HfZr$_2$C$_3$ (space group P$\bar{3}$m1)
functional: DFT (PBE)
formation energy: -0.95 eV per atom